formula	space group	system	measured	theory	remark	result
Na2TaBiO6	P4/mmm	-	-	MACE-MPA-0 (machine-learned potential)	-	lowest q = 0 optical phonon frequency ν_opt (minus sign if imaginary) -122.8 cm⁻¹
SnGeSi₂O₈	Imm2	-	-	DFT (PBEsol)	-	lowest q = 0 optical phonon frequency ν_opt (minus sign if imaginary) 114.4 cm⁻¹; average high-frequency dielectric constant 3.958; direction-averaged n(0) 1.989
In₃GaTe₄	I422	-	-	PET-MAD-S 1.6 (machine-learned potential)	-	lowest q = 0 optical phonon frequency ν_opt (minus sign if imaginary) -52.75 cm⁻¹
half-Heusler TiNiSi	-	(110) plane strained biaxially by -3.6%, remaining dimensions unchanged	-	DFT (PBE)	-	lowest q = 0 optical phonon frequency ν_opt (minus sign if imaginary) 319.4 cm⁻¹
Sr₂SnNbO₆	Pmm2	-	-	SevenNet-0 (machine-learned potential)	doubtful	lowest q = 0 optical phonon frequency ν_opt (minus sign if imaginary) 36.80 cm⁻¹
GaSb	-	uniaxial strain ∥ [111]: +1.5%	-	DFT (PBEsol)	-	lowest q = 0 optical phonon frequency ν_opt (minus sign if imaginary) 215.2 cm⁻¹
Li₂NbBiO₆	R-3	-	-	SevenNet-0 (machine-learned potential)	-	lowest q = 0 optical phonon frequency ν_opt (minus sign if imaginary) 79.61 cm⁻¹
CaCl₂	R-3m	-	-	rev-vdW-DF2	-	lowest q = 0 optical phonon frequency ν_opt (minus sign if imaginary) 165.8 cm⁻¹
SrSn6N8	Imm2	-	-	MACE-MPA-0 (machine-learned potential)	-	lowest q = 0 optical phonon frequency ν_opt (minus sign if imaginary) -38.57 cm⁻¹
Sc₂GaN₃	Immm	uniaxial strain ∥ [100]: +2.4%	-	PET-OMat-S (machine-learned potential)	-	lowest q = 0 optical phonon frequency ν_opt (minus sign if imaginary) 106.4 cm⁻¹
InSnTe₂	P4/mmm	-	-	PET-OMat-S (machine-learned potential)	-	lowest q = 0 optical phonon frequency ν_opt (minus sign if imaginary) 33.00 cm⁻¹
hcp Au	-	-	-	r2SCAN meta-GGA	-	lowest q = 0 optical phonon frequency ν_opt (minus sign if imaginary) 34.35 cm⁻¹
CdZnIn₄O₈	F-43m	-	-	DFT (PBEsol)	-	lowest q = 0 optical phonon frequency ν_opt (minus sign if imaginary) 76.75 cm⁻¹; birefringence (n_e − n_o) 0.000
anatase TiO₂	I4₁/amd	-	electronic permittivity 6.25 (anatase, single crystal, from square of refractive index), refractive index 2.55 (anatase, visible), size of the birefringence 0.0732 (anatase, at 589 nm, 298 K)	PBEsol+D3(BJ)	-	lowest q = 0 optical phonon frequency ν_opt (minus sign if imaginary) 142.2 cm⁻¹; average high-frequency dielectric constant 6.654; direction-averaged n(0) 2.579; birefringence (n_e − n_o) -0.119
cubic RbPbI₃	Pm-3m	-	-	MS2	-	lowest q = 0 optical phonon frequency ν_opt (minus sign if imaginary) -28.89 cm⁻¹
CdZn₄SSe₄	Imm2	-	-	DFT (PBEsol)	-	lowest q = 0 optical phonon frequency ν_opt (minus sign if imaginary) 43.52 cm⁻¹
ZrP₅	Cmcm	-	-	PBE+D3(BJ)	-	lowest q = 0 optical phonon frequency ν_opt (minus sign if imaginary) 80.70 cm⁻¹
InGa3Al2N6	P-4m2	-0.75% biaxial strain in the (110) plane	-	PET-OMat-S (machine-learned potential)	-	lowest q = 0 optical phonon frequency ν_opt (minus sign if imaginary) 92.80 cm⁻¹
TiRh₂Al	P4/mmm	-	-	DFT-LDA	-	lowest q = 0 optical phonon frequency ν_opt (minus sign if imaginary) 114.4 cm⁻¹
Al₂NP	P3m1	biaxially strained by +1.2% in the (0001) plane	-	PET-OMat-S (machine-learned potential)	-	lowest q = 0 optical phonon frequency ν_opt (minus sign if imaginary) 145.7 cm⁻¹
vacancy-ordered double perovskite Cs₂SnCl₆	Fm-3m	uniaxial strain ∥ [001]: +2.4%	unstrained Cs2SnCl6 (cubic, Fm-3m): refractive index 1.672 (at 589 nm)	DFT (PBEsol)	-	lowest q = 0 optical phonon frequency ν_opt (minus sign if imaginary) 42.66 cm⁻¹; average high-frequency dielectric constant 2.949; direction-averaged n(0) 1.717
MoSe2	R3m	on the lattice of MoS2	-	rev-vdW-DF2	-	lowest q = 0 optical phonon frequency ν_opt (minus sign if imaginary) 177.2 cm⁻¹
NbWMoSi₆	I4mm	-	-	PET-OMat-S (machine-learned potential)	-	lowest q = 0 optical phonon frequency ν_opt (minus sign if imaginary) 117.6 cm⁻¹
LaIrSi₃	I4mm	biaxially strained by -2% in the (001) plane	-	DFT (PBEsol)	-	lowest q = 0 optical phonon frequency ν_opt (minus sign if imaginary) 120.0 cm⁻¹